Relaxed structures from a DFT study of interstitial H in amorphous Ga-Sn oxide (Ga:Sn = 1:1)

They can include metastable forms and reference structures, such as a clean host or a free molecule. Learned potentials proposed many of the starting structures, and made any amorphous part.

A periodic cell (Ga28HO98Sn28, charge +1), relaxed in r2SCAN:
155
Lattice="12.3855 0 0 0 12.3855 0 0 0 12.3855" pbc="T T T"
O 9.633 12.048 0.149
O 9.141 8.966 0.154
O 5.897 1.233 0.307
O 1.312 1.926 0.276
O 8.746 2.2 0.397
Sn 12.264 0.51 0.516
O 3.825 3.472 0.516
O 12.008 4.314 0.47
O 6.851 11.119 0.546
O 11.226 6.768 0.576
O 7.584 6.563 0.766
Ga 8.639 10.669 0.829
O 1.509 11.39 0.886
Sn 10.442 3.167 1.091
Ga 5.113 12.093 1.077
O 2.929 8.971 1.217
Ga 0.404 5.801 1.264
Ga 4.134 7.654 1.437
Sn 7.098 2.252 1.484
Ga 10.192 8.032 1.505
Sn 2.521 2.443 1.831
O 3.587 5.927 1.809
O 3.81 0.862 1.906
O 11.631 11.596 1.923
O 1.479 4.168 2.146
O 11.832 8.832 2.135
Ga 0.558 10.287 2.085
O 11.196 1.668 2.185
Ga 7.218 7.273 2.381
O 5.602 8.192 2.541
O 4.642 10.964 2.465
O 8.594 8.466 2.65
O 9.113 10.892 2.607
O 9.335 3.792 2.796
O 8.319 1.176 2.867
O 0.886 6.506 2.889
O 1.55 0.951 3.024
Sn 10.179 0.131 3.061
O 10.506 6.77 3.123
O 6.44 3.045 3.18
O 3.523 3.385 3.402
Sn 2.521 5.329 3.423
Sn 3.103 11.955 3.436
O 1.735 10.304 3.523
Ga 12.021 7.694 3.616
Ga 5.344 9.708 3.604
O 7.608 6.095 3.744
Sn 9.526 5.368 4.05
Sn 8.194 2.596 4.311
O 3.35 7.09 4.258
Sn 8.758 9.669 4.276
O 10.742 9.351 4.536
O 6.803 10.412 4.492
O 4.545 0.509 4.582
Ga 0.68 0.864 4.647
Sn 4.889 2.598 4.606
O 11.469 12.28 4.698
O 4.043 9.98 4.856
Sn 2.405 8.922 5.031
O 8.907 11.741 5.001
O 0.556 8.053 5.135
O 9.875 1.89 5.175
O 5.256 4.585 5.348
O 10.926 4.801 5.296
O 6.754 1.708 5.435
O 0.602 2.541 5.354
O 8.232 4.315 5.372
Ga 6.811 5.591 5.382
O 2.078 12.252 5.367
O 2.409 4.976 5.512
O 8.41 8.252 5.674
Sn 7.063 12.044 5.843
O 5.823 7.179 5.868
Sn 4.003 6.22 6.048
O 3.538 2.325 6.115
Ga 10.164 0.169 6.226
Sn 11.736 9.633 6.189
Sn 11.169 3.065 6.262
Ga 1.915 3.42 6.444
Sn 3.596 0.316 6.588
O 1.275 9.938 6.576
O 2.825 7.746 6.723
O 10.331 10.806 7.065
O 5.513 12.246 7.051
Sn 7.14 8.159 7.186
O 8.421 0.419 7.331
O 11.413 1.167 7.265
O 7.238 10.368 7.328
H 6.005 2.617 7.386
O 7.42 5.876 7.411
O 0.159 3.815 7.46
Ga 1.155 7.648 7.52
O 11.676 8.098 7.473
O 3.559 10.75 7.549
O 9.521 3.219 7.666
Ga 8.949 4.934 7.979
O 4.439 5.612 7.976
Ga 5.367 10.543 8.036
O 6.578 2.983 8.072
O 2.701 3.516 8.159
O 10.457 5.899 8.202
Ga 8.24 1.99 8.271
O 1.29 6.01 8.384
O 5.522 8.658 8.426
O 2.978 0.743 8.477
O 8.653 8.559 8.542
Ga 1.99 10.449 8.456
Sn 9.031 10.66 8.644
Ga 12.102 5.06 8.713
O 0.257 11.153 8.691
Sn 6.084 4.925 8.955
Ga 2.837 5.081 9.043
O 1.45 8.728 8.996
Sn 10.468 7.756 9.108
Sn 11.969 0.582 9.153
O 10.066 0.02 9.384
Ga 2.569 2.31 9.534
O 7.996 4.49 9.573
O 5.433 11.411 9.659
O 0.743 2.012 9.821
O 10.566 9.655 9.801
O 6.506 6.611 10.055
Ga 3.85 12.267 10.073
O 8.259 1.804 10.15
O 3.213 6.447 10.205
O 12.002 6.976 10.235
O 2.377 11.2 10.249
O 11.593 4.377 10.319
Sn 4.906 7.782 10.326
O 8.016 11.198 10.309
O 4.845 4.177 10.352
Ga 12.168 10.339 10.41
O 9.43 6.822 10.616
O 3.888 1.615 10.687
O 2.122 4.045 10.732
Sn 1.508 7.636 10.709
O 3.327 8.832 10.813
Ga 9.102 0.282 10.954
O 12.102 12.039 11.082
O 6.391 8.934 11.198
Ga 6.339 10.797 11.169
Sn 8.243 3.503 11.261
Ga 0.367 3.195 11.363
Ga 10.862 5.75 11.451
Sn 7.861 7.596 11.539
O 0.763 9.313 11.586
Ga 4.992 2.733 11.665
O 11.217 2.031 11.884
O 4.401 11.33 11.941
Sn 3.384 5.277 12.134
Sn 2.659 10.252 12.086
O 9.54 4.595 12.222
O 4.736 6.851 12.203
O 6.579 3.631 12.343
O 1.619 6.345 12.291

A periodic cell (Ga28HO98Sn28, charge +1), relaxed in HSE06:
155
Lattice="12.3855 0 0 0 12.3855 0 0 0 12.3855" pbc="T T T"
O 9.605 12.047 0.137
O 9.132 8.964 0.174
O 5.889 1.237 0.347
O 1.313 1.926 0.285
O 8.747 2.215 0.407
Sn 12.274 0.515 0.503
O 3.819 3.485 0.508
O 12.009 4.303 0.489
O 6.845 11.11 0.53
O 11.218 6.758 0.593
O 7.567 6.585 0.777
Ga 8.63 10.672 0.837
O 1.5 11.376 0.864
Sn 10.445 3.164 1.086
Ga 5.101 12.086 1.074
O 2.954 8.978 1.198
Ga 0.408 5.792 1.255
Ga 4.145 7.656 1.435
Sn 7.109 2.249 1.488
Ga 10.194 8.038 1.52
Sn 2.526 2.445 1.829
O 3.575 5.937 1.801
O 3.774 0.848 1.883
O 11.637 11.608 1.904
O 1.502 4.162 2.145
O 11.835 8.839 2.144
Ga 0.56 10.299 2.086
O 11.193 1.667 2.166
Ga 7.225 7.291 2.4
O 5.604 8.202 2.548
O 4.642 10.988 2.489
O 9.114 10.912 2.611
O 8.596 8.487 2.663
O 9.347 3.789 2.786
O 8.345 1.188 2.868
O 0.883 6.476 2.885
Sn 10.19 0.14 3.037
O 1.554 0.969 3.035
O 10.493 6.777 3.141
O 6.45 3.02 3.179
O 3.543 3.382 3.39
Sn 2.532 5.322 3.416
Sn 3.09 11.975 3.428
O 1.754 10.318 3.512
Ga 12.032 7.671 3.596
Ga 5.341 9.722 3.613
O 7.623 6.108 3.753
Sn 9.523 5.351 4.035
Sn 8.189 2.582 4.316
O 3.342 7.068 4.264
Sn 8.752 9.692 4.282
O 6.802 10.436 4.492
O 4.507 0.531 4.572
Ga 0.677 0.874 4.65
Sn 4.885 2.597 4.609
O 10.723 9.375 4.555
O 11.451 12.32 4.675
O 4.044 9.936 4.867
Sn 2.397 8.919 5.035
O 8.9 11.738 5.018
O 0.55 8.075 5.102
O 9.861 1.907 5.202
O 8.219 4.305 5.342
O 5.256 4.578 5.339
O 10.898 4.794 5.297
O 6.744 1.686 5.415
O 0.591 2.537 5.378
Ga 6.81 5.583 5.377
O 2.072 12.259 5.371
O 2.422 4.958 5.497
O 8.371 8.283 5.667
O 5.822 7.152 5.891
Sn 7.078 12.041 5.863
Sn 4.001 6.207 6.043
O 3.544 2.326 6.122
Ga 10.164 0.175 6.222
Sn 11.728 9.607 6.191
Sn 11.157 3.073 6.269
Ga 1.912 3.42 6.443
Sn 3.591 0.319 6.581
O 1.259 9.92 6.574
O 2.804 7.72 6.704
O 5.5 12.219 7.02
O 10.35 10.809 7.068
Sn 7.139 8.159 7.188
O 8.42 0.438 7.329
O 11.4 1.175 7.277
O 7.25 10.377 7.343
H 6.014 2.626 7.393
O 7.425 5.872 7.422
O 0.141 3.835 7.451
Ga 1.162 7.643 7.538
O 11.686 8.084 7.475
O 3.553 10.757 7.55
O 9.517 3.239 7.673
Ga 8.946 4.945 8.01
O 4.434 5.59 7.967
Ga 5.363 10.541 8.032
O 6.585 2.991 8.077
O 2.672 3.512 8.164
O 10.456 5.903 8.235
Ga 8.246 2.003 8.271
O 1.289 6.012 8.412
O 5.537 8.658 8.422
O 2.999 0.745 8.473
O 8.677 8.557 8.512
Ga 1.994 10.446 8.458
Sn 9.042 10.645 8.63
Ga 12.103 5.059 8.719
O 0.274 11.163 8.704
Sn 6.081 4.929 8.956
O 1.464 8.725 8.998
Sn 11.965 0.578 9.149
Ga 2.842 5.07 9.054
Sn 10.475 7.759 9.115
O 10.073 12.384 9.376
Ga 2.566 2.302 9.532
O 7.982 4.487 9.59
O 5.431 11.403 9.657
O 0.739 1.998 9.822
O 10.576 9.652 9.787
O 8.287 1.807 10.149
O 6.495 6.608 10.055
Ga 3.856 12.268 10.067
O 3.216 6.446 10.207
O 2.393 11.193 10.247
O 4.851 4.174 10.342
O 11.62 4.399 10.338
O 11.999 7.001 10.25
Sn 4.908 7.773 10.335
O 8.016 11.185 10.28
Ga 12.171 10.344 10.411
O 9.425 6.847 10.626
O 3.895 1.615 10.682
O 2.13 4.041 10.736
Sn 1.514 7.635 10.703
O 3.334 8.822 10.809
Ga 9.098 0.257 10.931
O 12.091 12.041 11.082
O 6.401 8.922 11.187
Ga 6.345 10.786 11.157
Sn 8.246 3.492 11.264
Ga 0.37 3.195 11.368
Ga 10.858 5.764 11.454
Sn 7.862 7.599 11.556
O 0.779 9.312 11.566
Ga 4.987 2.739 11.667
O 11.229 2.034 11.89
O 4.4 11.322 11.94
Sn 3.375 5.283 12.136
Sn 2.665 10.248 12.076
O 9.55 4.581 12.201
O 4.726 6.843 12.2
O 6.587 3.605 12.334
O 1.617 6.342 12.279

A periodic cell (Ga28HO98Sn28, charge -1), relaxed in r2SCAN:
155
Lattice="12.3855 0 0 0 12.3855 0 0 0 12.3855" pbc="T T T"
O 1.514 6.302 0.025
O 9.695 12.028 0.029
O 9.12 8.955 0.075
O 5.869 1.231 0.303
O 1.224 1.85 0.331
O 8.689 2.156 0.337
Sn 12.137 0.467 0.499
O 11.944 4.247 0.502
O 6.881 11.127 0.46
O 3.841 3.427 0.572
O 11.171 6.711 0.558
O 7.616 6.556 0.726
Ga 8.669 10.675 0.737
O 1.436 11.377 0.928
Ga 5.129 12.072 1.049
Sn 10.37 3.123 1.053
Ga 0.307 5.714 1.322
Ga 10.157 8.022 1.427
Sn 7.058 2.28 1.452
Ga 4.066 7.627 1.485
O 2.963 9.057 1.489
Sn 2.493 2.364 1.841
O 3.761 0.779 1.872
O 3.515 5.895 1.859
O 11.562 11.573 1.955
O 11.139 1.635 2.144
O 1.466 4.106 2.133
O 11.833 8.792 2.07
Ga 0.497 10.296 2.144
Ga 7.213 7.267 2.33
O 5.598 8.167 2.538
O 9.065 10.936 2.531
O 4.772 11.021 2.515
O 8.573 8.488 2.569
O 9.31 3.79 2.736
O 8.3 1.187 2.809
O 0.785 6.386 2.958
Sn 10.152 0.143 3.124
O 1.571 0.914 3.087
O 6.417 3.07 3.147
O 10.454 6.803 3.086
O 3.488 3.326 3.425
Sn 2.47 5.258 3.454
Sn 3.125 11.909 3.474
Ga 11.985 7.691 3.579
Ga 5.387 9.692 3.604
O 1.659 10.344 3.59
O 7.61 6.059 3.661
Sn 9.516 5.365 3.99
O 3.302 7.091 4.229
Sn 8.794 9.697 4.176
Sn 8.181 2.586 4.257
O 10.788 9.436 4.448
O 6.845 10.362 4.541
O 4.484 0.538 4.613
Ga 0.716 0.872 4.711
Sn 4.873 2.596 4.66
O 11.51 12.294 4.716
O 4.007 10.012 4.775
O 8.982 11.781 4.914
Sn 2.403 8.898 4.998
O 9.923 1.923 5.064
O 0.532 8.082 5.075
O 10.94 4.832 5.218
O 6.747 1.667 5.328
O 0.605 2.584 5.332
O 8.242 4.295 5.305
O 5.233 4.569 5.29
Ga 6.812 5.528 5.306
O 2.425 4.978 5.53
O 8.575 8.209 5.514
O 2.057 12.234 5.467
O 5.868 7.121 5.68
Sn 7.168 12.079 5.862
Sn 4.043 6.247 6.003
Sn 11.768 9.644 6.134
Ga 10.203 0.218 6.218
O 3.482 2.337 6.15
Sn 11.161 3.112 6.224
Ga 1.898 3.435 6.485
Sn 3.595 0.343 6.644
O 1.308 9.844 6.615
O 2.85 7.751 6.694
Sn 7.291 8.127 6.972
O 10.426 10.853 7.026
O 5.54 12.203 6.986
O 8.497 0.639 7.188
O 11.458 1.211 7.236
O 7.504 5.959 7.307
O 7.545 10.558 7.26
O 0.154 3.843 7.435
O 11.722 8.138 7.466
O 9.55 3.294 7.601
Ga 1.206 7.71 7.564
O 3.565 10.79 7.57
O 6.558 3.142 7.94
O 4.457 5.647 7.939
O 5.718 8.791 7.855
Ga 5.429 10.566 7.937
Ga 8.968 4.991 7.959
Ga 8.091 2.168 8.125
O 2.65 3.532 8.232
O 10.511 5.915 8.171
O 1.319 6.016 8.312
O 8.728 8.541 8.431
O 2.986 0.757 8.543
Ga 2.029 10.416 8.484
Sn 9.104 10.626 8.604
Ga 12.14 5.072 8.722
O 0.31 11.152 8.687
Sn 6.096 4.834 8.909
Ga 2.903 5.15 8.951
H 4.195 8.231 8.965
Sn 11.981 0.579 9.109
Sn 10.495 7.753 9.073
O 1.516 8.701 9.092
O 10.088 12.364 9.325
Ga 2.564 2.336 9.628
O 8.076 4.597 9.585
O 5.418 11.352 9.628
O 0.718 2.007 9.805
O 10.601 9.644 9.775
O 8.253 1.804 10.04
O 6.443 6.554 10.056
Ga 3.84 12.216 10.091
O 12.001 6.932 10.21
O 4.785 4.117 10.287
O 11.595 4.367 10.315
O 2.432 11.062 10.289
O 8.031 11.156 10.262
O 3.04 6.279 10.359
Sn 4.752 7.663 10.445
Ga 12.19 10.346 10.403
O 9.441 6.841 10.583
O 3.844 1.545 10.774
Sn 1.415 7.615 10.845
Ga 9.075 0.283 10.856
O 2.054 3.902 10.896
O 12.143 12.051 11.045
Ga 6.354 10.735 11.109
Sn 8.226 3.463 11.182
O 6.325 8.878 11.162
O 3.145 8.583 11.3
Ga 0.334 3.144 11.391
Ga 10.81 5.714 11.422
Sn 7.8 7.531 11.449
Ga 4.96 2.737 11.64
O 0.641 9.314 11.656
O 11.156 2.01 11.836
O 4.387 11.252 11.96
O 9.496 4.557 12.182
Sn 3.247 5.199 12.212
Sn 2.619 10.226 12.217
O 6.564 3.625 12.274
O 4.71 6.728 12.289

A periodic cell (Ga28HO98Sn28, charge -1), relaxed in HSE06:
155
Lattice="12.3855 0 0 0 12.3855 0 0 0 12.3855" pbc="T T T"
O 1.503 6.313 0.022
O 9.656 12.032 0.021
O 9.11 8.952 0.097
O 5.859 1.233 0.338
O 1.226 1.849 0.343
O 8.691 2.178 0.355
O 6.868 11.112 0.447
Sn 12.149 0.476 0.496
O 11.944 4.242 0.527
O 3.837 3.441 0.562
O 11.156 6.709 0.574
O 7.594 6.575 0.737
Ga 8.655 10.678 0.744
O 1.428 11.361 0.9
Ga 5.113 12.065 1.044
Sn 10.374 3.124 1.057
Ga 0.3 5.72 1.319
Ga 10.157 8.033 1.445
Sn 7.061 2.276 1.452
Ga 4.074 7.631 1.496
O 2.973 9.055 1.452
Sn 2.499 2.366 1.84
O 3.731 0.767 1.857
O 3.499 5.909 1.866
O 11.569 11.586 1.939
O 11.131 1.632 2.134
O 1.495 4.108 2.121
O 11.832 8.8 2.086
Ga 0.502 10.305 2.139
Ga 7.219 7.289 2.344
O 9.075 10.943 2.534
O 4.756 11.035 2.525
O 5.6 8.181 2.552
O 8.579 8.503 2.588
O 9.326 3.792 2.736
O 8.321 1.198 2.81
O 0.772 6.357 2.965
Sn 10.156 0.147 3.108
O 1.574 0.931 3.092
O 6.43 3.057 3.14
O 10.446 6.809 3.106
O 3.498 3.322 3.415
Sn 2.472 5.254 3.452
Sn 3.112 11.924 3.466
Ga 11.989 7.678 3.574
Ga 5.387 9.716 3.612
O 1.683 10.351 3.571
O 7.619 6.066 3.656
Sn 9.513 5.354 3.983
O 3.29 7.075 4.242
Sn 8.789 9.72 4.187
Sn 8.18 2.577 4.258
O 10.769 9.444 4.479
O 6.849 10.4 4.53
O 4.452 0.552 4.601
Ga 0.711 0.883 4.707
Sn 4.864 2.588 4.657
O 11.495 12.329 4.694
O 4.004 9.988 4.78
O 8.981 11.792 4.917
Sn 2.4 8.899 5.007
O 9.915 1.948 5.08
O 0.533 8.104 5.053
O 10.909 4.832 5.231
O 6.735 1.651 5.296
O 8.223 4.292 5.282
O 5.22 4.55 5.275
Ga 6.792 5.504 5.267
O 0.595 2.582 5.351
O 2.431 4.963 5.519
O 8.527 8.238 5.508
O 2.053 12.246 5.463
O 5.863 7.074 5.701
Sn 7.181 12.09 5.875
Sn 4.034 6.231 6.004
Sn 11.765 9.624 6.144
Ga 10.204 0.227 6.211
O 3.484 2.334 6.154
Sn 11.154 3.121 6.229
Ga 1.895 3.433 6.488
Sn 3.587 0.343 6.637
O 1.298 9.844 6.607
O 2.834 7.73 6.681
Sn 7.29 8.084 6.981
O 10.443 10.857 7.023
O 5.527 12.194 6.952
O 8.499 0.673 7.17
O 11.448 1.217 7.246
O 7.516 5.964 7.335
O 7.552 10.599 7.278
O 0.143 3.86 7.427
O 11.736 8.124 7.468
O 9.556 3.315 7.605
Ga 1.214 7.691 7.578
O 3.561 10.8 7.571
O 5.729 8.81 7.811
O 6.581 3.159 7.947
O 4.459 5.621 7.93
Ga 5.434 10.576 7.923
Ga 8.975 5.002 7.988
Ga 8.108 2.185 8.132
O 2.623 3.525 8.241
O 10.518 5.92 8.201
O 1.331 6.01 8.346
O 8.753 8.541 8.397
O 2.999 0.757 8.537
Ga 2.031 10.415 8.484
Sn 9.112 10.615 8.588
Ga 12.15 5.069 8.73
O 0.319 11.159 8.703
Sn 6.106 4.835 8.912
Ga 2.929 5.127 8.976
H 4.284 8.146 8.95
Sn 11.972 0.573 9.106
Sn 10.504 7.757 9.078
O 1.534 8.697 9.084
O 10.086 12.35 9.312
Ga 2.554 2.321 9.627
O 8.079 4.583 9.599
O 5.418 11.34 9.624
O 0.71 1.989 9.811
O 10.607 9.644 9.759
O 8.277 1.806 10.045
O 6.455 6.529 10.088
Ga 3.846 12.215 10.081
O 12.001 6.958 10.225
O 8.031 11.138 10.239
O 4.785 4.113 10.257
O 11.62 4.391 10.335
O 2.436 11.068 10.285
O 3.037 6.264 10.38
Ga 12.186 10.352 10.407
Sn 4.761 7.633 10.469
O 9.44 6.862 10.588
Ga 9.065 0.256 10.834
O 3.855 1.546 10.761
Sn 1.426 7.616 10.832
O 2.056 3.892 10.911
O 12.111 12.053 11.05
Ga 6.359 10.716 11.097
Sn 8.235 3.454 11.188
O 6.337 8.86 11.153
O 3.153 8.591 11.263
Ga 0.335 3.147 11.402
Ga 10.807 5.729 11.425
Sn 7.804 7.527 11.464
Ga 4.951 2.752 11.63
O 0.658 9.312 11.633
O 11.168 2.017 11.854
O 4.381 11.248 11.955
O 9.507 4.548 12.169
Sn 3.217 5.206 12.236
Sn 2.623 10.22 12.198
O 6.568 3.596 12.254
O 4.688 6.721 12.301

A periodic cell (Ga28HO98Sn28, charge +1), relaxed in r2SCAN:
155
Lattice="12.3855 0 0 0 12.3855 0 0 0 12.3855" pbc="T T T"
O 9.15 8.95 0.148
O 9.645 12.03 0.108
O 5.875 1.199 0.304
O 1.309 1.923 0.29
O 8.768 2.165 0.358
Sn 12.258 0.502 0.518
O 3.814 3.448 0.524
O 12.018 4.307 0.49
O 11.294 6.789 0.543
O 6.858 11.096 0.548
O 7.562 6.553 0.746
Ga 8.658 10.663 0.814
O 1.524 11.38 0.897
Sn 10.451 3.145 1.094
Ga 5.111 12.065 1.086
O 2.947 8.963 1.228
Ga 0.45 5.788 1.261
Sn 7.119 2.207 1.434
Ga 4.151 7.636 1.425
Ga 10.234 8.032 1.485
O 3.64 5.898 1.802
O 3.771 0.836 1.88
Sn 2.52 2.435 1.854
O 11.642 11.58 1.926
O 11.872 8.823 2.134
Ga 0.578 10.289 2.104
O 11.206 1.645 2.18
O 1.504 4.159 2.174
Ga 7.234 7.28 2.36
O 5.619 8.204 2.527
O 4.656 10.99 2.511
O 8.64 8.436 2.639
O 9.139 10.872 2.595
O 8.358 1.157 2.807
O 9.371 3.79 2.786
O 0.938 6.509 2.877
Sn 10.208 0.104 3.09
O 1.533 0.983 3.078
O 6.476 3.056 3.111
O 10.559 6.74 3.09
Sn 2.571 5.324 3.42
Sn 3.078 11.984 3.441
O 3.507 3.324 3.504
Ga 12.058 7.678 3.613
Ga 5.362 9.707 3.616
O 1.743 10.342 3.56
O 7.633 6.123 3.737
Sn 9.532 5.381 4.036
Sn 8.238 2.584 4.237
O 3.379 7.087 4.257
Sn 8.797 9.636 4.261
O 10.787 9.341 4.525
O 6.845 10.389 4.488
O 4.428 0.598 4.59
Sn 5.019 2.617 4.589
Ga 0.68 0.951 4.72
O 11.513 12.293 4.73
O 4.065 9.989 4.874
Sn 2.434 8.921 5.04
O 8.978 11.71 4.983
O 9.887 1.864 5.136
O 0.592 8.04 5.136
O 5.262 4.655 5.246
O 6.823 1.608 5.285
O 8.222 4.286 5.309
O 10.902 4.813 5.314
O 0.535 2.634 5.427
Ga 6.841 5.607 5.378
O 2.4 4.998 5.518
O 2.072 12.379 5.475
O 8.47 8.239 5.681
Sn 7.146 12.01 5.838
O 5.846 7.208 5.86
Sn 4.039 6.23 6.048
Sn 11.757 9.637 6.191
Ga 10.173 0.162 6.25
Sn 11.023 3.076 6.308
O 4.281 2.314 6.469
Sn 3.672 0.287 6.614
Ga 1.536 3.754 6.566
O 1.297 9.946 6.568
O 2.864 7.757 6.726
O 5.559 12.116 6.984
O 10.346 10.797 7.078
H 4.951 2.588 7.152
Sn 7.186 8.124 7.187
O 8.407 0.465 7.308
O 11.385 1.188 7.285
O 7.316 10.337 7.344
O 7.448 5.897 7.365
Ga 1.183 7.639 7.507
O 11.702 8.102 7.475
O 9.399 3.224 7.634
O 12.334 3.876 7.556
O 3.578 10.739 7.575
Ga 8.936 4.955 8.005
O 4.442 5.553 7.955
Ga 5.4 10.502 8.034
O 6.406 3.023 8.078
O 2.615 3.48 8.057
Ga 7.989 2.057 8.196
O 1.326 5.932 8.226
O 10.438 5.927 8.21
O 5.547 8.637 8.407
O 2.99 0.732 8.466
Ga 1.998 10.439 8.452
O 8.664 8.526 8.583
Sn 9.041 10.625 8.66
O 0.267 11.143 8.692
Ga 12.086 5.183 8.824
Sn 6.08 4.825 8.953
Ga 2.859 5.041 9.007
O 1.477 8.707 8.992
Sn 10.488 7.756 9.115
Sn 11.948 0.566 9.154
O 10.069 12.34 9.391
Ga 2.541 2.295 9.492
O 8.036 4.561 9.619
O 5.439 11.396 9.651
O 0.727 1.994 9.807
O 10.592 9.632 9.822
O 6.496 6.572 10.015
O 8.239 1.789 10.099
O 3.197 6.448 10.147
O 12.08 6.891 10.141
Ga 3.857 12.255 10.061
Sn 4.916 7.759 10.29
O 2.385 11.187 10.255
O 8.007 11.168 10.312
O 4.768 4.226 10.412
O 11.555 4.354 10.355
Ga 12.188 10.337 10.415
O 3.882 1.613 10.655
O 2.11 4.017 10.662
O 9.487 6.83 10.654
Sn 1.547 7.632 10.719
O 3.348 8.818 10.823
Ga 9.068 0.275 10.925
O 12.128 12.033 11.086
Sn 8.278 3.467 11.226
O 6.398 8.909 11.174
Ga 6.336 10.774 11.171
Ga 0.367 3.175 11.358
Ga 10.846 5.705 11.502
Sn 7.868 7.574 11.517
O 0.771 9.291 11.586
Ga 4.976 2.703 11.664
O 11.226 2.025 11.879
O 4.413 11.307 11.942
Sn 3.442 5.246 12.081
Sn 2.671 10.241 12.092
O 4.737 6.848 12.175
O 6.59 3.575 12.286
O 9.519 4.577 12.264
O 1.666 6.303 12.275

A periodic cell (Ga28HO98Sn28, charge +1), relaxed in HSE06:
155
Lattice="12.3855 0 0 0 12.3855 0 0 0 12.3855" pbc="T T T"
O 9.614 12.033 0.096
O 9.144 8.949 0.168
O 5.866 1.201 0.349
O 1.306 1.922 0.299
O 8.768 2.182 0.371
Sn 12.264 0.507 0.505
O 3.799 3.457 0.513
O 12.019 4.294 0.506
O 6.851 11.084 0.534
O 11.287 6.78 0.558
O 7.549 6.574 0.758
Ga 8.649 10.668 0.822
O 1.513 11.364 0.873
Sn 10.454 3.142 1.09
Ga 5.098 12.055 1.086
Ga 0.458 5.776 1.248
O 2.975 8.969 1.21
Sn 7.129 2.203 1.442
Ga 4.162 7.634 1.419
Ga 10.237 8.039 1.5
O 3.629 5.904 1.789
O 3.734 0.821 1.861
Sn 2.522 2.436 1.854
O 11.648 11.593 1.909
O 11.875 8.831 2.143
Ga 0.581 10.302 2.107
O 11.202 1.643 2.162
O 1.52 4.15 2.18
Ga 7.242 7.295 2.38
O 5.621 8.21 2.531
O 4.66 11.017 2.54
O 9.143 10.89 2.599
O 8.643 8.455 2.651
O 8.384 1.168 2.807
O 9.383 3.786 2.782
O 0.939 6.482 2.866
Sn 10.22 0.112 3.07
O 1.539 1.004 3.096
O 6.486 3.036 3.111
O 10.547 6.748 3.107
Sn 2.584 5.316 3.41
Sn 3.066 12.005 3.436
O 3.536 3.329 3.484
Ga 12.072 7.655 3.588
Ga 5.362 9.716 3.622
O 1.763 10.36 3.55
O 7.65 6.136 3.752
Sn 9.531 5.365 4.024
Sn 8.237 2.573 4.242
O 3.372 7.059 4.262
Sn 8.793 9.658 4.267
O 10.769 9.366 4.541
O 6.847 10.409 4.484
O 4.386 0.625 4.589
Sn 5.022 2.619 4.591
Ga 0.677 0.963 4.728
O 11.495 12.332 4.708
O 4.067 9.937 4.882
Sn 2.427 8.914 5.043
O 8.971 11.71 4.997
O 0.587 8.06 5.101
O 9.872 1.881 5.162
O 5.267 4.647 5.244
O 6.814 1.584 5.254
O 8.211 4.277 5.284
O 10.874 4.81 5.319
O 0.515 2.635 5.447
Ga 6.843 5.601 5.381
O 2.064 0.003 5.492
O 2.411 4.975 5.506
O 8.433 8.272 5.675
Sn 7.156 12.009 5.849
O 5.841 7.183 5.883
Sn 4.037 6.212 6.043
Ga 10.171 0.169 6.245
Sn 11.748 9.612 6.192
Sn 11.008 3.085 6.317
O 4.316 2.301 6.476
Sn 3.668 0.293 6.613
Ga 1.52 3.763 6.566
O 1.281 9.922 6.568
O 2.845 7.73 6.705
O 5.543 12.082 6.946
O 10.365 10.801 7.081
H 4.986 2.576 7.154
Sn 7.185 8.123 7.188
O 8.399 0.488 7.301
O 11.371 1.196 7.295
O 7.458 5.904 7.368
O 7.329 10.349 7.357
O 12.318 3.9 7.548
Ga 1.189 7.638 7.522
O 11.71 8.088 7.476
O 9.395 3.247 7.643
O 3.571 10.749 7.579
O 4.437 5.534 7.95
Ga 8.928 4.968 8.033
Ga 5.397 10.501 8.03
O 6.413 3.035 8.093
O 2.596 3.475 8.052
Ga 7.997 2.071 8.202
O 1.323 5.932 8.244
O 10.432 5.932 8.242
O 5.561 8.64 8.404
O 3.009 0.739 8.466
Ga 2 10.436 8.455
O 8.688 8.526 8.553
Sn 9.05 10.61 8.646
O 0.281 11.151 8.706
Ga 12.084 5.189 8.832
Sn 6.07 4.825 8.962
Ga 2.857 5.032 9.009
O 1.493 8.703 8.993
Sn 11.942 0.559 9.149
Sn 10.494 7.759 9.121
O 10.072 12.325 9.379
Ga 2.537 2.292 9.49
O 8.02 4.558 9.636
O 5.436 11.389 9.65
O 0.721 1.978 9.806
O 10.602 9.63 9.81
O 6.484 6.568 10.009
O 8.26 1.794 10.103
O 3.199 6.445 10.144
O 12.081 6.912 10.147
Ga 3.86 12.258 10.055
Sn 4.919 7.751 10.293
O 2.399 11.18 10.254
O 8.007 11.158 10.283
O 4.771 4.231 10.423
O 11.581 4.377 10.374
Ga 12.191 10.34 10.417
O 3.891 1.614 10.648
O 2.116 4.006 10.654
O 9.482 6.853 10.664
Sn 1.555 7.63 10.713
O 3.356 8.808 10.818
Ga 9.063 0.254 10.901
O 12.111 12.034 11.085
Sn 8.274 3.46 11.232
O 6.411 8.896 11.159
Ga 6.342 10.763 11.16
Ga 0.367 3.171 11.361
Ga 10.839 5.716 11.507
Sn 7.872 7.581 11.538
O 0.787 9.287 11.567
Ga 4.968 2.702 11.674
O 11.234 2.027 11.884
O 4.413 11.298 11.943
Sn 3.444 5.248 12.071
Sn 2.676 10.236 12.082
O 9.527 4.564 12.247
O 4.731 6.841 12.168
O 6.593 3.546 12.284
O 1.669 6.292 12.258
